Simulation summary

The recoil ejection of H from the surface of hydroxylated α-Al2O3(0001), with 15.3 bridging OH per nm² (kick along the outward normal to the H atom, which has 1 H-O bond to the surface and is outermost, 1.37 nm² cell at 0 K) was studied in r²SCAN (remark: on a coarse k-mesh that may miss the band edges), where its calculated Eg (slab, before recoil) equals 5.17 eV.
The complex formed by a nitrogen dopant on an oxygen site and hydrogen in an interstitial position in rock-salt magnesium oxide (charge +1, Cs but nearly C3v symmetry, atom: the defect's H, with 1 N and 3 Mg as neighbours) was studied in r²SCAN, where its largest principal self-force constant with all other atoms frozen equals 37.9 eV/Å², its on-site force constant along the intermediate principal axis (all other atoms fixed) equals 4.86 eV/Å², its minimum principal value of the onsite force-constant tensor Φii (all other atoms clamped) equals 3.32 eV/Å² and its ΔZPE (H − D, harmonic approximation) equals 93 meV.
the reaction Al(C2H5)2(acac)* → Al(C2H5)2* + acac* on Al/Ru-terminated RuAl(110) (acac: acetylacetonate) was studied in r2SCAN+rVV10//rev-vdW-DF2 (remark: this method puts whole depositions too far uphill; the slab's lower magnetic state isn't used), where its reaction energy with each species adsorbed separately equals 0.52 eV.
Within ωB97X-D3(BJ) (ωB97X-V for some structures), the gas-phase ligand exchange RuCl4 + Al(C2H5)3 → Ru(C2H5)Cl3 + Al(C2H5)2Cl (remark: a ground state's spin is unsure) is found to have a ΔS‡ at 298 K and 1 bar, singlet, vs. separated reactants of -180.0 J/(mol K) and a zero-point vibrational energy contribution to the TS enthalpy relative to the separated reactants, singlet path of 2.3 kJ/mol.
the gas-phase protolysis Al(CH3)2(OH) + H2O → Al(CH3)(OH)2 + CH4 was studied in CCSD(T)//ωB97X-D3(BJ), where its H(products) − H(reactants) at 298 K equals -142.7 kJ/mol.
HCOO on Ru(10-15) with 2.4 Me-amd nm⁻² preadsorbed (1.69 nm² cell, Me-amd: N,N'-dimethylacetamidinate) was studied in rev-vdW-DF2 (remark: this method missed its lab check on clean surfaces), where its formation energy E_f with respect to gaseous H2O, CH4 and H2 equals 0.58 eV.
The reaction CH3* + H* → CH4(g) (recombinative desorption) at the two atoms of one dimer (C-CH3 and C-H) on 2×1-reconstructed diamond(001) surface, otherwise fully H-terminated (1.01 nm² slab cell) was studied in rev-vdW-DF2//r2SCAN+rVV10 (remark: r2SCAN+rVV10 missed its lab check on barriers; a higher saddle may lie on the way; the saddle covers only part of the step), where its forward activation energy equals 3.97 eV and its energy barrier of the reverse surface reaction, from adsorbed products equals 1.27 eV.
Within rev-vdW-DF2, the transfer of one hydrogen atom from (CH3)2NNH2* to the surface, leaving CH3N(CH2)NH2*, on Rh(111) initially covered with 1.9 EtCp groups/nm² (simulation cell of 1.57 nm² in the surface plane) is found to have a d(C–H) at the transition state for the bond being cleaved of 1.54 Å, a modulus of the imaginary harmonic frequency of the transition structure on a rigid slab of 956 1/cm, a total net Bader charge of the adsorbed species in the TS geometry of 0.14 e and a zero-point vibrational energy correction to the forward reaction barrier of -0.16 eV.
Within r²SCAN, an O vacancy with added N near the interface of amorphous Al2O3 on amorphous InGaZnO4 (2.5 Å into the amorphous InGaZnO4 from interface 2) (remark: one site in one model; shallow levels aren't counted; the defect moves or rebonds away from this site; includes a wider rearrangement of the stack; a more oxidized form may be more stable) is found to have an equilibrium charge state for EF = E_VBM of a-InGaZnO4 of 5 e.
polar orthorhombic (Pca21) Hf0.5Zr0.5O2 with S on 1.56% of the anion sites (stress-free, one quasi-random Hf16Zr16O63S cell, uniform polarization reversal with oxygen crossing the cation planes, through Pbcm) was studied in GGA-PBEsol (remark: not checked against measurements), where its polarization switching barrier equals 135.3 meV per formula unit, its energy difference between the reversed and initial states at fixed dopant positions equals 0.7 meV per formula unit and its c-axis spontaneous polarization, half the polarization change on switching equals 64.0 μC/cm².
An O atom (neighbours Ga at 1.89 Å (which has 4 O), Ga at 1.92 Å (3 O), Ga at 1.98 Å (5 O); 2.08 Å from the defect) at an O vacancy with one H 2.4 Å away (charge -1; as H on metal; the missing O was bonded to 3 Ga; the metals nearest to the vacant site are Ga at 1.4 Å, Zn at 2.0 Å, Ga at 2.3 Å, Zn at 3.0 Å and Ga at 3.2 Å) in a-InGaZnO (In:Ga:Zn = 1:2:1) was studied in r²SCAN (remark: such values missed their lab check; a learned potential made the glass; metals trap two of the electrons, and in HSE06 such forms are almost never as stable as charge +1), where its ¹⁷O quadrupole coupling constant (C_Q) equals 5.38 MHz and its η (EFG) equals 0.52.
Within PBEsol ΔSCF on r2SCAN+rVV10 geometries, a C atom (bonded to 3 H and B, and to Ir of the surface; one of 3 alike) of intact adsorbed BMe3 on pristine iridium (111) substrate (surface coverage 0.98 nm⁻²) (remark: not checked against measurements; at best metastable, as a reacted form is lower) is found to have a core-level C 1s binding-energy shift (relative to C bonded to 3 H and B in gaseous BMe3, after adding the adsorbate-free surface's work function) of -0.62 eV.